Calculations on the reaction Ru(dmbd)(CO)3 → C9H9O3Ru* + H* (by C-H scission, on the surface's metal atoms; Ru(dmbd)(CO)3 = tricarbonyl(2,3-dimethylbutadiene)ruthenium) on (2×1) oxygen-covered Mo(110) surface (½ ML in threefold sites) (1.12 nm² surface unit cell, gas-phase pressure of 10 Pa) with transition-state theory on rev-vdW-DF2//r2SCAN+rVV10 (remark: this method missed its lab check on sticking probabilities) yield a log10 of the reverse rate constant in s⁻¹ (250 °C) of 9.3 and a log10 of the reaction probability per collision (250 °C) of -5.1.

Calculations on the reaction Hf(NEtMe)4 → HfC12H32N4(H)* (in which the surface's O-H bond parts, with what it took from the surface in brackets; Hf(NEtMe)4 = tetrakis(ethylmethylamido)hafnium) at a full inhibitor layer of (dimethylamino)trimethylsilane (bound by SiMe3(NMe2) + H* → SiC3H9* + C2H7N; 2.5 per nm²) on amorphous HfO2 with 6.7 OH per nm² (1.19 nm² cell, gas at 10 Pa) with transition-state theory on HSE06-D3(BJ)//r2SCAN+rVV10 (remark: not checked against measurements; a product has no bond to the surface, and might desorb; an unconfirmed saddle; one patch of a glass that a learned potential made; with estimated vibrations) yield a log10 of the reverse rate constant in s⁻¹ (250 °C) of 12.4.

With transition-state theory on r2SCAN+rVV10, we obtain for the reaction Ru(EtCp)(dmpd) → C14H19Ru* + H* (by C-H scission; Ru(EtCp)(dmpd) = (2,4-dimethylpentadienyl)(ethylcyclopentadienyl)ruthenium) on bare (001) face of TiSi₂ in the C54 structure (Strukturbericht notation) (1.57 nm² surface unit cell, gas-phase pressure of 10 Pa) (remark: this method missed its lab check on sticking probabilities; a higher saddle may lie on the way; other bonds change too; the slab has a lower form; with estimated vibrations) a log10 of the reverse rate constant in s⁻¹ (250 °C) of -2.3.

Calculations on the reaction O-H* + ZnEt2 → O-ZnEt* + C2H6 (ZnEt2 = diethylzinc) at a full inhibitor layer of aniline (bound by aniline + OH* → C6H6N* + H2O; 4.5 per nm²), less one molecule per cell, on a-Al₂O₃ (7.2 OH/nm²) (1.11 nm² surface unit cell, gas-phase pressure of 10 Pa) with transition-state theory on HSE06-D3(BJ)//r2SCAN+rVV10 (remark: not checked against measurements; one patch of a glass that a learned potential made; the slab has a lower form; with estimated vibrations) yield a log10 of the reverse rate constant in s⁻¹ (250 °C) of -3.5 and a log10 of the reaction probability per collision (250 °C) of -8.9.